First-principles data

Crystal, Space group, Case, Functional, Remark, Result
gaseous AlBr2I, -, name: dibromoiodoaluminium, G0W0@ωB97X-D3(BJ)//ωB97X-D3(BJ), -, "EB of occupied level 1 (numbered from the HOMO, degenerate levels grouped) 10.3 eV"
the fourth transition state in the aqueous cleavage of the Si-N bond of Si(CH3)(NH2)2-NHSiH3 (a cluster model of SiCN) by F⁻ with NH4⁺, -, "3 further explicit waters, etchant at 1 mol/L, its parts already together, associative path; at this point: Si-N breaks", B3LYP-D4/C-PCM, -, r(Si–N_leaving) 2.505 Å; magnitude of the imaginary wavenumber 98 cm^-1
intermediate of the gas-phase ligand exchange Hf(N(CH3)2)4 + BCl3 → Hf(N(CH3)2)3Cl + BCl2N(CH3)2, -, "S = 0, new bonds formed and old bonds not yet broken", PBE0-D3(BJ)//ωB97X-D3(BJ), not checked against measurements, enthalpy change from the free reactants at 298 K -192.1 kJ/mol
single Ge-for-Ni substitution 5.0 Å under the mixed Ni–Si termination of NiSi(010), -, lattice constants ordered b < a < c, BEEF-vdW on rescaled rev-vdW-DF2 geometries, the same calculation in rev-vdW-DF2 missed its lab check on pure metals, "reaction energy for substituting Ge for Ni, consuming solid Ge and forming ferromagnetic solid Ni 3.10 eV"
H-terminated Si(001)-(2×1) except at the reaction site, -, "reaction GeCl4(g) → GeCl3* + Cl* (dissociative adsorption) at neighbouring atoms of two dimers in one row (bare Si and bare Si), slab model with a 2.36 nm² lateral cell", r²SCAN+rVV10, not checked against measurements, "energy of adsorption before reaction, with negative values for bound states -0.37 eV; overall reaction energy, from the separated reactants to the product -3.29 eV"
BeO, P63mc, "wurtzite structure, in shear on (10-10) along [-12-10], other stresses relaxed", r²SCAN, -, "lowest phonon frequency at 24.5% shear strain (small-supercell wavevectors, translational modes excluded, negative if imaginary) 6.31 THz"
MgSiO3 with an amorphous structure, -, "one He atom, at one cell's bottleneck, in a ring of 3 Mg, 3 Si and 6 O atoms, centred 1.73 Å from the nearest atom of the undisturbed glass, closest contact He to Mg 1.93 Å", r²SCAN on r²SCAN+rVV10 geometries, not checked against measurements; a learned potential made the glass, "permeation barrier (highest point on the lowest-barrier path through the glass, relative to the free gas) 1.17 eV; Ea for diffusion (highest transition state on the easiest route through the glass vs. the most stable site) 1.15 eV"
4H-silicon carbide, -, "Cl_{C}-Si_{C} complex, 4H polytype, charge +2, spin 1/2, on the hexagonal site of C and the quasi-cubic site of C, about Cs symmetry, nucleus: Si with 4 Si at 2.13 to 2.17 Å, part of the defect, 3.41 Å from the atom with the most spin", r²SCAN on HSE06 geometries, -, site spin magnetisation (Voronoi-cell integration) 0.000 electrons
cubic indium(III) phosphide, F-43m, "O_{P}-V_{In} complex, charge -1, spin 1/2, about Cs symmetry, nucleus: In with 4 P at 2.54 to 2.58 Å, 2.55 Å from the atom with the most spin, mean of 2 alike", HSE06, -, site spin magnetisation (Voronoi-cell integration) 0.005 electrons; net s-electron spin within the atom's projector augmented-wave sphere -0.004 electrons; p-projected spin magnetization within the atom's PAW sphere -0.004 electrons; integrated d spin density inside the atomic PAW sphere 0.010 electrons
rutile TiO2, P42/mnm, "Pt on Ti's site, net spin 1 μB at charge +1 and 0 μB at charge 0", r²SCAN, depends on the cell's size, ΔQ (+1/0) 1.75 amu^½ Å; maximum atomic displacement between charge states +1 and 0 0.09 Å
amorphous In-Zn mixed oxide with a molar In-to-Zn ratio of 1:2, -, "O atom (bonded to 2 In and 2 Zn; 3.19 Å from the defect) at interstitial H (charge -1; as a hydroxyl; nearest metals Zn at 2.5 Å, In at 2.8 Å, Zn at 2.9 Å, Zn at 3.1 Å and In at 3.1 Å)", LAK on r²SCAN geometries, "such values missed their lab check; a learned potential made the glass; it may ionize in a larger cell; metals trap two of the electrons, and in HSE06 such forms are almost never as stable as charge +1", C_Q (e²qQ/h) of ¹⁷O 2.14 MHz
reaction AlH(CH3)2* → Al(CH3)2* + H* on Al-terminated RuAl(100) precovered with 1.9 chd per nm², -, "1.61 nm² cell, chd: 1,3-cyclohexadiene", RPBE//rev-vdW-DF2, this method puts whole depositions too far uphill; the program warned about an electronic state, "surface reaction energy ΔE, each adsorbate in its own cell 0.77 eV"